DFT results

Q: What does r2SCAN+rVV10 give for polar orthorhombic (Pca21) ZrO2 with Ge on 6.25% of the cation sites (stress-free, one quasi-random Zr30Ge2O64 cell) (remark: not checked against measurements)?
A: The a-axis lattice constant is 5.296 Å, the cell length b is 5.042 Å and the unit-cell dimension along the c axis is 5.069 Å.

Task: estimate the rev-vdW-DF2 result for the dissociation step *CHCHO → *HCO + *CH on the (211) facet of Rh.
Answer: TS bond distance of the cleaving C–C bond 1.80 Å, absolute value of the transition-state imaginary frequency, frozen slab 489 cm^-1, net Bader charge on the adsorbate in the activated complex -0.53 e and ZPE(TS) − ZPE(reactant state) -0.09 eV

Task: estimate the r2SCAN + harmonic transition-state theory result for interstitial H (H_i) diffusion in Ti2AlC (P63/mmc, hexagonal) (excluding tunneling effects, slowest principal axis of D, parallel to [001]) (remark: not checked against measurements).
Answer: log10 diffusivity (m²/s, T = 100 °C) -32.4, log10 diffusivity (m²/s, T = 400 °C) -20.1, log10 diffusivity (m²/s, T = 800 °C) -14.5, activation energy for diffusion from the Arrhenius slope at 400 °C 2.02 eV and log10 of the diffusion pre-exponential factor D0 (m²/s) at 400 °C -5.0

Task: estimate the transition-state theory on rev-vdW-DF2//r2SCAN+rVV10 result for the reaction Zr(NMe2)4 → Zr(NMe2)3* + NMe2* (Zr(NMe2)4 = tetrakis(dimethylamido)zirconium) at a full inhibitor layer of acetylacetone (enol) (bound by Hacac → C5H7O2* + ½ H2; 2.7 per nm²) on clean (111) facet of Cu (A = 1.48 nm², P = 10 Pa) (remark: not checked against measurements; a higher saddle may lie on the way; from a constrained structure, not a true saddle; the inhibitors move aside, over an unknown barrier; with estimated vibrations).
Answer: log10 of the forward rate constant from the adsorbed state (s⁻¹) at 250 °C -0.7

Q: What does r2SCAN with semicore states give for a Zn atom (bonded to 5 O at 1.86 to 2.47 Å) in reduced-density amorphous InGaZnO4 (ρ = 5.53 g cm⁻³) (pristine, quenched model 3) (remark: such values missed their lab check; a learned potential made the glass)?
A: The C_Q(⁶⁷Zn) is -39.5 MHz.

Q: What does PBE0-D3(BJ) give for the gas-phase reaction SnHI3 → SnHI2 + I?
A: The length of the Sn-I bond to the dissociating ligand before dissociation is 2.668 Å, the Wiberg-Mayer bond order to the leaving group (total) is 0.94, the k_rel (relaxed force constant) of the bond undergoing dissociation is 158 N/m, the Σq_Bader over the atoms of the leaving ligand, reactant state is -0.36 e and the bond snapping energy (electronic, unrelaxed fragments) is 274 kJ mol⁻¹.

Q: What does r2SCAN give for an O atom (bonded to 3 In; 2.60 Å from the defect) at an O vacancy holding two H (charge 0; as two H on metals; the missing O was bonded to 4 In; nearest metals In at 2.0 Å, In at 2.1 Å, In at 2.9 Å, In at 3.2 Å and In at 3.6 Å) in non-crystalline In2O3 (remark: such values missed their lab check; a learned potential made the glass; the structure isn't a minimum in HSE06)?
A: The nuclear quadrupole coupling constant C_Q of ¹⁷O is 5.23 MHz and the η (EFG) is 0.63.

Task: estimate the PBEsol result for a random distribution of silicon vacancies in trimolybdenum silicide (Pm-3n, cubic) (Si-site fraction 12%, overall site fraction 3.1/100).
Answer: smallest nearest-neighbour separation between silicon atoms 4.12 Å, closest Si···Mo contact 2.68 Å and smallest nearest-neighbour separation between molybdenum atoms 2.33 Å